{"formula": "In₄CuAg", "sg": "I422, #97", "case": "(100)-oriented surface, 6.8 Å thin film", "xc": "r2SCAN meta-GGA", "E_surf [J/m^2]": 0.53}
{"formula": "B2 NiAl", "sg": "Pm-3m", "case": "(110) surface, 12.3 Å film", "xc": "DFT (PBE)", "E_surf [J/m^2]": 1.59}
{"formula": "CoLuTeSe", "sg": "P3m1, #156", "case": "(112̄0)-oriented surface, 7.5 Å thin film", "xc": "DFT-LDA", "E_surf [J/m^2]": 1.05}
{"formula": "monoclinic hafnia", "case": "(001)-oriented surface, 7.8 Å thin film", "xc": "SevenNet-l3i5 (machine-learned potential)", "remark": "doubtful: the cells may differ in a second way, such as a distortion that only some of them made, so their differences needn't come from the stated change", "E_surf [J/m^2]": 1.22}
{"formula": "erlichmanite (osmium disulfide)", "case": "(001)-oriented surface, 5.7 Å thin film", "xc": "PET-OMat-S (machine-learned potential)", "E_surf [J/m^2]": 1.32}
{"formula": "SnCdTe₂", "sg": "R3̄m, #166", "case": "(112̄0)-oriented surface, 6.7 Å thin film", "xc": "optB86b-vdW", "remark": "doubtful: it includes the strain energy of another functional's geometry", "E_surf [J/m^2]": 0.54}
{"formula": "WMoSi4", "sg": "Cmmm", "case": "(100) surface, 9.1 Å film", "xc": "DFT (PBE)", "E_surf [J/m^2]": 2.22}
{"formula": "simple cubic germanium", "case": "(001)-oriented surface, 8.1 Å thin film", "xc": "DFT (PBE)", "E_surf [J/m^2]": 0.42, "measured": "Ge (Fd-3m): surface energy 1.06 J/m² ({111} implied)"}
{"formula": "CsCl-type ruthenium monosilicide", "sg": "Pm3̄m, #221", "case": "(110)-oriented surface, 8.2 Å thin film", "xc": "optB88-vdW", "remark": "doubtful: it includes the strain energy of another functional's geometry", "E_surf [J/m^2]": 1.64}
{"formula": "rocksalt strontia", "sg": "Fm3̄m, #225", "case": "(001)-oriented surface, 7.8 Å thin film", "xc": "DFT (PBEsol)", "remark": "doubtful: it includes the strain energy of another functional's geometry", "E_surf [J/m^2]": 0.61}
{"formula": "Al₅Ni", "sg": "C2/m, #12", "case": "(100)-oriented surface, 13.3 Å thin film", "xc": "DFT (PBEsol)", "E_surf [J/m^2]": 0.92}
{"formula": "IrPtSi2", "sg": "Pmc21", "case": "(010) surface, 6.1 Å film", "xc": "DFT (PBE)", "E_surf [J/m^2]": 1.76}
{"formula": "Pb3C2Ge", "sg": "P3m1", "case": "(11-20) surface, 8.0 Å film", "xc": "r2SCAN meta-GGA", "remark": "doubtful: it includes the strain energy of another functional's geometry", "E_surf [J/m^2]": 0.64}
{"formula": "VSc₂N₃", "sg": "P3̄m1, #164", "case": "(101̄0)-oriented surface, 10.5 Å thin film", "xc": "MACE-MPA-0 (machine-learned potential)", "E_surf [J/m^2]": 1.97}
{"formula": "cinnabar-type mercuric telluride", "case": "(101̄0)-oriented surface, 9.6 Å thin film", "xc": "PET-OMAD-S (machine-learned potential)", "E_surf [J/m^2]": 0.41}
{"formula": "hexagonal yttria", "sg": "P3̄m1, #164", "case": "(0001)-oriented surface, 17.7 Å thin film", "xc": "MACE-MPA-0 (machine-learned potential)", "E_surf [J/m^2]": 0.76, "measured": "Y2O3 (cubic, Ia-3): mean surface energy 1.66 J/m² (surface enthalpy)"}